First-principles data

[HISS] La2AgIn3 (space group P3m1): DOS within ~0.2 eV of E_F = 0.130 states/eV per atom, Hill-averaged shear modulus G_H = 40.81 GPa, Hill-averaged Young's modulus = 99.68 GPa, elastic stiffness c11 = 120.3 GPa, elastic stiffness c12 = 45.37 GPa, elastic stiffness c13 = 33.53 GPa
[GGA-PBEsol] AlCuAuZr (space group F-43m): DOS within ~0.2 eV of E_F = 0.350 states/eV per atom, ⟨v_F⟩ = 6.426 10⁵ m/s, Hill-averaged shear modulus G_H = 28.42 GPa, Hill-averaged Young's modulus = 80.10 GPa, elastic stiffness c11 = 167.0 GPa, elastic stiffness c12 = 137.5 GPa
[r²SCAN-L] AlVHf (space group P4/nmm): DOS within ~0.2 eV of E_F = 0.854 states/eV per atom
[r²SCAN] RuSn2 (space group I4/mcm), +2% biaxial strain in the (110) plane, other dimensions held: DOS within ~0.2 eV of E_F = 0.616 states/eV per atom, energy relative to the unstrained structure = 14.15 meV atom⁻¹, half-trace of the in-plane stress tensor (compression negative) = 5.425 GPa
[r²SCAN] CsCl-type LuPd (space group Pm-3m): DOS within ~0.2 eV of E_F = 0.512 states/eV per atom, ⟨v_F⟩ = 8.526 10⁵ m/s
[GGA-PBEsol] CuSn2 (space group Fm-3m) (remark: doubtful): DOS within ~0.2 eV of E_F = 0.500 states/eV per atom, ⟨v_F⟩ = 10.73 10⁵ m/s
[OFR2] TiHf3N4 (space group Pmm2): DOS within ~0.2 eV of E_F = 0.297 states/eV per atom
[DFT-LDA] Al4Sb3Se (space group Pmm2), on the lattice of Sc4Sb3Se: DOS within ~0.2 eV of E_F = 0.373 states/eV per atom
[r²SCAN-L] tantalum phosphide (space group R3m): DOS within ~0.2 eV of E_F = 0.488 states/eV per atom, ⟨v_F⟩ = 3.590 10⁵ m/s
[GGA-PBEsol] PtW (space group P4/nmm): DOS within ~0.2 eV of E_F = 0.556 states/eV per atom, ⟨v_F⟩ = 5.333 10⁵ m/s, Hill-averaged shear modulus G_H = 102.1 GPa, Hill-averaged Young's modulus = 274.9 GPa, elastic stiffness c11 = 566.3 GPa, elastic stiffness c12 = 109.3 GPa
[vdW-DF2] BaSrZn2SiAl (space group P3m1) (remark: doubtful: the average over energy may be far from the value at the Fermi level itself, and can even change the other way): DOS within ~0.2 eV of E_F = 0.596 states/eV per atom
[r²SCAN] ZnPd6Hf (space group P4/mmm): DOS within ~0.2 eV of E_F = 0.734 states/eV per atom
[DFT-LDA] hafnium lead carbide (space group P6_3/mmc): DOS within ~0.2 eV of E_F = 0.387 states/eV per atom
[DFT-LDA] AuNi4 (space group R-3m): DOS within ~0.2 eV of E_F = 1.653 states/eV per atom, spin polarization around the Fermi energy = -75.85 %, maximum site-projected spin moment = 0.629 μB
[HSE] YGa2Si2 (space group P-3m1): DOS within ~0.2 eV of E_F = 0.250 states/eV per atom
[GGA-PBEsol] NbZrSb (space group I4/mmm), (100) in-plane biaxial strain of +1%: DOS within ~0.2 eV of E_F = 0.590 states/eV per atom, energy relative to the unstrained structure = 1.832 meV atom⁻¹, half-trace of the in-plane stress tensor (compression negative) = 1.291 GPa